First-principles data

Within DFT-r2SCAN, In3Cu5O4 (C2) (+2% biaxial strain in the (001) plane) is found to have an E_strain of 1.127 meV/atom and a mean in-plane normal stress in the tension-positive convention of 0.596 GPa.
Within PET-MAD-S 1.6 (machine-learned potential), CsCuO2 (Cmcm) (+1.5% biaxial strain in the (001) plane) is found to have an E_strain of 2.091 meV/atom and a mean in-plane normal stress in the tension-positive convention of 1.013 GPa.
Within DFT-r2SCAN, InGaAs2 (P3m1) (+1.5% biaxial strain in the (11-20) plane, other dimensions held) is found to have an E_strain of 4.890 meV/atom and a mean in-plane normal stress in the tension-positive convention of 2.080 GPa.
Within PET-MAD-S 1.6 (machine-learned potential), Tl-2201 (Tl2Ba2CuO6) (I4/mmm) (+4.5% uniaxial strain along [110], other dimensions held) is found to have an E_strain of 12.75 meV/atom and a σ_uniaxial (tensile > 0) of 5.302 GPa.
β-MoSi2 (+2% biaxial strain in the (0001) plane) was studied in DFT-PBE, where its E_strain equals 12.56 meV/atom and its mean in-plane normal stress in the tension-positive convention equals 7.216 GPa.
Within MEAM (force field), TiN (+1.5% biaxial strain in the (110) plane) is found to have an E_strain of 7.881 meV/atom and a mean in-plane normal stress in the tension-positive convention of 8.593 GPa.
Ti3Ta3Ru4Cu2 (P-3m1) (+1.2% biaxial strain in the (0001) plane) was studied in DFT-r2SCAN, where its E_strain equals 4.758 meV/atom and its mean in-plane normal stress in the tension-positive convention equals 4.103 GPa.
WCr3O12 (Pm) (+3% biaxial strain in the (001) plane) was studied in rVV10, where its E_strain equals 5.063 meV/atom and its mean in-plane normal stress in the tension-positive convention equals 2.200 GPa.
Within PET-MAD-S 1.6 (machine-learned potential), perovskite SrTaNO2 (I4/mcm) (+2.4% biaxial strain in the (001) plane) is found to have an E_strain of 15.32 meV/atom and a mean in-plane normal stress in the tension-positive convention of 7.638 GPa.
Within MACE-MPA-0+D3(BJ) (machine-learned potential), thenardite (Na2SO4) (Fddd) (+3% biaxial strain in the (001) plane) is found to have an E_strain of 6.296 meV/atom and a mean in-plane normal stress in the tension-positive convention of 2.414 GPa.
Within MACE-MPA-0 (machine-learned potential), Sr3Co2O5Cl2 (I4/mmm) (-1% biaxial strain in the (001) plane) is found to have an E_strain of 1.386 meV/atom and a mean in-plane normal stress in the tension-positive convention of -1.361 GPa.
Within PET-OMat-S (machine-learned potential), CoAl2O4 spinel (-2.4% uniaxial strain along [110]) is found to have an E_strain of 4.196 meV/atom and a σ_uniaxial (tensile > 0) of -5.980 GPa.
Within PET-OMat-S (machine-learned potential), HfTa2NbC4 (Cmmm) (+3% uniaxial strain along [100]) is found to have an E_strain of 13.00 meV/atom and a σ_uniaxial (tensile > 0) of 11.96 GPa.
Within MACE-MPA-0 (machine-learned potential), TaNbCo4 (P-3m1) (-2% biaxial strain in the (0001) plane) is found to have an E_strain of 11.00 meV/atom and a mean in-plane normal stress in the tension-positive convention of -7.171 GPa.
Within GFN1-xTB (tight binding), WMoSe4 (P-6m2) (+3.6% biaxial strain in the (0001) plane, other dimensions held) is found to have an E_strain of 26.45 meV/atom and a mean in-plane normal stress in the tension-positive convention of 5.698 GPa.
Within PET-OMAD-S (machine-learned potential), RhCuAl4 (I422) (-2% uniaxial strain along [001]) is found to have an E_strain of 2.752 meV/atom and a σ_uniaxial (tensile > 0) of -3.104 GPa.
Within PBE+D3(BJ), γ-InSe (R3m) (+1.6% uniaxial strain along [11-20]) is found to have an E_strain of 1.193 meV/atom and a σ_uniaxial (tensile > 0) of 0.807 GPa.
Fe3NiB4 (Imm2) (+2.4% biaxial strain in the (010) plane) was studied in SevenNet-l3i5 (machine-learned potential), where its E_strain equals 6.432 meV/atom and its mean in-plane normal stress in the tension-positive convention equals 5.001 GPa.
Within PET-OMat-S (machine-learned potential), MnFePtNi (Pmmm) (+1.5% biaxial strain in the (001) plane, other dimensions held) is found to have an E_strain of 5.020 meV/atom and a mean in-plane normal stress in the tension-positive convention of 4.025 GPa.
Within DFT (LDA), α-GeSe (Pnma) (-1% biaxial strain in the (100) plane) is found to have an E_strain of 1.768 meV/atom and a mean in-plane normal stress in the tension-positive convention of -1.137 GPa.
Ni3Ga4 (C2/m) (+4.5% shear strain between [010] and [100]) was studied in PET-OMat-S (machine-learned potential), where its E_strain equals 2.107 meV/atom and its shearing stress equals 1.002 GPa.
ScVSiGe (Pmc21) (-2.4% biaxial strain in the (100) plane) was studied in DFT-PBEsol, where its E_strain equals 12.56 meV/atom and its mean in-plane normal stress in the tension-positive convention equals -5.590 GPa.
In8Te3Se3S2 (P3m1) (+2.4% uniaxial strain along [1-100]) was studied in optB88-vdW, where its E_strain equals 2.690 meV/atom and its σ_uniaxial (tensile > 0) equals 1.086 GPa.
soda niter (NaNO3) (-1% uniaxial strain along [11-20]) was studied in DFT-PBEsol, where its E_strain equals 0.211 meV/atom and its σ_uniaxial (tensile > 0) equals -0.395 GPa.
InGa7Se8 (P3m1) (-3% biaxial strain in the (0001) plane) was studied in PBE+D3(BJ), where its E_strain equals 15.94 meV/atom and its mean in-plane normal stress in the tension-positive convention equals -3.549 GPa.
Sn4SiGe3 (P3m1) (+3% biaxial strain in the (0001) plane) was studied in PET-MAD-S 1.6 (machine-learned potential), where its E_strain equals 16.91 meV/atom and its mean in-plane normal stress in the tension-positive convention equals 3.109 GPa.
AlVN2H (P-6m2) (-1% biaxial strain in the (0001) plane) was studied in PET-OMat-S (machine-learned potential), where its E_strain equals 2.322 meV/atom and its mean in-plane normal stress in the tension-positive convention equals -4.262 GPa.
Within DFT-PBEsol, a 2D form of HfZrSe3Te (+1% biaxial strain in its plane) is found to have an E_strain of 1.704 meV/atom and a mean normal membrane stress (tension positive) of 0.693 N/m.
Within DFT (LDA), BiSb3Se6 (R3m) (-4.5% biaxial strain in the (0001) plane, other dimensions held) is found to have an E_strain of 48.38 meV/atom and a mean in-plane normal stress in the tension-positive convention of -7.215 GPa.
CdZnW2O8 (P2) (+1.5% shear strain between [001] and [010]) was studied in DFT-PBE, where its E_strain equals 0.406 meV/atom and its shearing stress equals 0.729 GPa.
Within PET-OMAD-S (machine-learned potential), Ge5SiN8 (Pm) (+2.25% uniaxial strain along [010]) is found to have an E_strain of 6.834 meV/atom and a σ_uniaxial (tensile > 0) of 8.031 GPa.
Within MACE-MPA-0 (machine-learned potential), Mg2Zn3O5 (Cm) (+3% shear strain between [010] and [001]) is found to have an E_strain of 1.336 meV/atom and a shearing stress of 1.153 GPa.